Simulation summary

amorphous Ga2O3, O atom (bonded to 3 Ga; 3.17 Å from the defect) at interstitial H (charge -1; as a hydroxyl; nearest metals Ga at 2.5 Å, Ga at 2.5 Å, Ga at 2.6 Å, Ga at 2.7 Å and Ga at 2.7 Å) by r²SCAN (remark: not checked against measurements; a learned potential made the glass; metals trap two of the electrons, and in HSE06 such forms are almost never as stable as charge +1; includes a lasting rearrangement of the glass; without the cell's charged background, about 0.2 eV higher per unit of positive charge; with the core hole its sign may differ) → initial-state O 1s binding-energy shift (relative to its element's mean in the defect-free film) 0.38 eV, initial-state O 1s binding-energy shift (relative to the same atom without the defect) -0.32 eV
amorphous InGaZnO<sub>4</sub> with a low mass density of 5.24 g cm⁻³, O atom (bonded to 1 Ga and 3 Zn; 3.66 Å from the defect) at interstitial H (charge -1; as H on metal; nearest metals Zn at 1.6 Å, Zn at 1.7 Å, Ga at 3.0 Å, In at 3.1 Å and Zn at 3.1 Å) by r²SCAN (remark: not checked against measurements; a learned potential made the glass; usually not the lowest form at this charge; includes a lasting rearrangement of the glass; without the cell's charged background, about 0.2 eV higher per unit of positive charge; with the core hole its sign may differ) → initial-state O 1s binding-energy shift (relative to its element's mean in the defect-free film) 0.35 eV, initial-state O 1s binding-energy shift (relative to the same atom without the defect) 0.08 eV
amorphous In-Ga-Zn oxide (In:Ga:Zn = 2:1:2), O atom (bonded to 1 In, 1 Ga and 2 Zn; 2.52 Å from the defect) at an O vacancy holding one H (charge -1; as H on metal; the missing O was bonded to 2 In and 2 Zn; nearest metals Zn at 2.0 Å, In at 2.1 Å, In at 2.3 Å, Zn at 2.4 Å and Ga at 2.7 Å) by r²SCAN (remark: not checked against measurements; a learned potential made the glass; it may ionize in a larger cell; metals trap two of the electrons, and in HSE06 such forms are almost never as stable as charge +1; without the cell's charged background, about 0.2 eV higher per unit of positive charge; with the core hole its sign may differ) → initial-state O 1s binding-energy shift (relative to its element's mean in the defect-free film) 0.65 eV, initial-state O 1s binding-energy shift (relative to the same atom without the defect) 0.29 eV
In-Ga-Zn oxide (amorphous, 1:1:2 metal atomic ratio), O atom (bonded to 1 In, 1 Ga and 2 Zn; to 1 Ga and 3 Zn without the defect; 3.28 Å from the defect) at an O vacancy holding one H (charge +1; as H on metal; the missing O was bonded to 1 In, 1 Ga and 2 Zn; nearest metals Zn at 1.6 Å, In at 2.0 Å, Ga at 2.5 Å, Zn at 3.1 Å and Zn at 3.3 Å) by r²SCAN (remark: not checked against measurements; a learned potential made the glass; includes a lasting rearrangement of the glass; without the cell's charged background, about 0.2 eV higher per unit of positive charge; with the core hole its sign may differ) → initial-state O 1s binding-energy shift (relative to its element's mean in the defect-free film) 0.60 eV, initial-state O 1s binding-energy shift (relative to the same atom without the defect) 0.15 eV
amorphous In-Ga-Zn oxide (In:Ga:Zn = 3:1:1), O atom (bonded to 2 In, 1 Ga and 1 Zn; 3.55 Å from the defect) at an O vacancy holding one H (charge +1; as H on metal; the missing O was bonded to 3 In; nearest metals In at 2.1 Å, In at 2.1 Å, In at 2.1 Å, Ga at 3.5 Å and In at 3.8 Å) by r²SCAN (remark: not checked against measurements; a learned potential made the glass; without the cell's charged background, about 0.2 eV higher per unit of positive charge; with the core hole its sign may differ) → initial-state O 1s binding-energy shift (relative to its element's mean in the defect-free film) -0.42 eV, initial-state O 1s binding-energy shift (relative to the same atom without the defect) 0.02 eV
In-Ga-Zn oxide (amorphous, 4:2:3 metal atomic ratio), O atom (bonded to 2 In, 1 Ga and 1 Zn; 2.67 Å from the defect) at interstitial H (charge -1; as H on metal; nearest metals In at 1.8 Å, In at 2.2 Å, Zn at 2.4 Å, In at 2.5 Å and In at 3.1 Å) by r²SCAN (remark: not checked against measurements; a learned potential made the glass; usually not the lowest form at this charge; without the cell's charged background, about 0.2 eV higher per unit of positive charge; with the core hole its sign may differ) → initial-state O 1s binding-energy shift (relative to its element's mean in the defect-free film) 0.11 eV, initial-state O 1s binding-energy shift (relative to the same atom without the defect) 0.03 eV
amorphous In-Ga-O with In:Ga = 3:1, O atom (bonded to 2 In and 1 Ga; 2.86 Å from the defect) at an O vacancy holding one H (charge +1; as H on metal; the missing O was bonded to 1 In and 2 Ga; nearest metals Ga at 2.1 Å, In at 2.3 Å, Ga at 2.7 Å, Ga at 3.3 Å and In at 3.5 Å) by r²SCAN (remark: not checked against measurements; a learned potential made the glass; without the cell's charged background, about 0.2 eV higher per unit of positive charge; with the core hole its sign may differ) → initial-state O 1s binding-energy shift (relative to its element's mean in the defect-free film) 0.45 eV, initial-state O 1s binding-energy shift (relative to the same atom without the defect) -0.05 eV
In-Ga-Zn oxide (amorphous, 1:3:2 metal atomic ratio), O atom (bonded to 2 In, 1 Ga and 1 Zn; 3.73 Å from the defect) at interstitial H (charge +1; as a hydroxyl; nearest metals Ga at 2.5 Å, In at 2.6 Å, Zn at 2.7 Å, Ga at 2.9 Å and Ga at 3.3 Å) by r²SCAN (remark: not checked against measurements; a learned potential made the glass; without the cell's charged background, about 0.2 eV higher per unit of positive charge; with the core hole its sign may differ) → initial-state O 1s binding-energy shift (relative to its element's mean in the defect-free film) 0.63 eV, initial-state O 1s binding-energy shift (relative to the same atom without the defect) 0.35 eV
In-Ga-Zn oxide (amorphous, 2:1:1 metal atomic ratio), O atom (neighbours Ga at 1.87 Å (which has 5 O), In at 2.09 Å (4 O), In at 2.19 Å (5 O); 1.52 Å from the defect) at an O vacancy (charge +2; the missing O was bonded to 2 In, 1 Ga and 1 Zn; nearest metals In at 2.1 Å, Zn at 2.4 Å, Ga at 2.4 Å, In at 2.7 Å and In at 3.5 Å) by r²SCAN (remark: not checked against measurements; a learned potential made the glass; the structure isn't a minimum in HSE06; without the cell's charged background, about 0.2 eV higher per unit of positive charge; with the core hole its sign may differ) → initial-state O 1s binding-energy shift (relative to its element's mean in the defect-free film) 0.65 eV, initial-state O 1s binding-energy shift (relative to the same atom without the defect) 0.69 eV
amorphous In-Ga-Zn oxide (In:Ga:Zn = 10:1:1), O atom (bonded to 2 In and 1 Ga; 3.21 Å from the defect) at interstitial H (charge +1; as a hydroxyl; nearest metals In at 2.6 Å, In at 2.7 Å, In at 2.8 Å, Ga at 3.0 Å and In at 3.2 Å) by r²SCAN (remark: not checked against measurements; a learned potential made the glass; without the cell's charged background, about 0.2 eV higher per unit of positive charge; with the core hole its sign may differ) → initial-state O 1s binding-energy shift (relative to its element's mean in the defect-free film) 0.25 eV, initial-state O 1s binding-energy shift (relative to the same atom without the defect) -0.04 eV
In-Ga-Zn oxide (amorphous, 5:1:3 metal atomic ratio), O atom (bonded to 2 In and 2 Zn; 3.54 Å from the defect) at an O vacancy holding one H (charge -1; as H on metal; the missing O was bonded to 2 In, 1 Ga and 1 Zn; nearest metals In at 1.8 Å, In at 1.9 Å, In at 2.7 Å, In at 3.3 Å and Ga at 3.6 Å) by r²SCAN (remark: not checked against measurements; a learned potential made the glass; it may ionize in a larger cell; metals trap two of the electrons, and in HSE06 such forms are almost never as stable as charge +1; without the cell's charged background, about 0.2 eV higher per unit of positive charge; with the core hole its sign may differ) → initial-state O 1s binding-energy shift (relative to its element's mean in the defect-free film) 0.39 eV, initial-state O 1s binding-energy shift (relative to the same atom without the defect) 0.06 eV
In-Ga-Zn oxide (amorphous, 5:1:6 metal atomic ratio), O atom (bonded to 1 In and 3 Zn; to 2 In and 2 Zn without the defect; 2.62 Å from the defect) at an O vacancy (charge +2; the missing O was bonded to 1 In and 3 Zn; nearest metals Zn at 1.8 Å, Zn at 2.4 Å, Zn at 2.5 Å, Zn at 2.9 Å and In at 3.2 Å) by r²SCAN (remark: not checked against measurements; a learned potential made the glass; without the cell's charged background, about 0.2 eV higher per unit of positive charge; with the core hole its sign may differ) → initial-state O 1s binding-energy shift (relative to its element's mean in the defect-free film) 0.39 eV, initial-state O 1s binding-energy shift (relative to the same atom without the defect) -0.05 eV
amorphous In-Zn-O with In:Zn = 1:1, O atom (neighbours In at 2.03 Å (which has 5 O), In at 2.07 Å (6 O), In at 2.14 Å (6 O); 3.11 Å from the defect) at an O vacancy holding one H (charge +1; as H on metal; the missing O was bonded to 3 In and 1 Zn; nearest metals In at 2.0 Å, In at 2.3 Å, In at 2.5 Å, Zn at 2.6 Å and Zn at 2.6 Å) by r²SCAN (remark: not checked against measurements; a learned potential made the glass; without the cell's charged background, about 0.2 eV higher per unit of positive charge; with the core hole its sign may differ) → initial-state O 1s binding-energy shift (relative to its element's mean in the defect-free film) -0.34 eV, initial-state O 1s binding-energy shift (relative to the same atom without the defect) -0.46 eV
amorphous In-Zn-O with In:Zn = 1:5, O atom (bonded to 1 In and 3 Zn; 3.91 Å from the defect) at interstitial H (charge +1; as a hydroxyl; nearest metals Zn at 2.5 Å, Zn at 2.5 Å, Zn at 2.5 Å, Zn at 2.6 Å and Zn at 2.7 Å) by r²SCAN (remark: not checked against measurements; a learned potential made the glass; without the cell's charged background, about 0.2 eV higher per unit of positive charge; with the core hole its sign may differ) → initial-state O 1s binding-energy shift (relative to its element's mean in the defect-free film) 0.12 eV, initial-state O 1s binding-energy shift (relative to the same atom without the defect) 0.11 eV
amorphous HfO<sub>2</sub> on single-layer WS<sub>2</sub>, model's only O atom bonded to one H and one Hf in the amorphous HfO2 in a stack by PBEsol on HSE06+D3(BJ) geometries (remark: atoms' shifts narrowly missed their lab check; one small model of the interface) → initial-state O 1s binding-energy shift (relative to the mean line inside the amorphous HfO2) -0.54 eV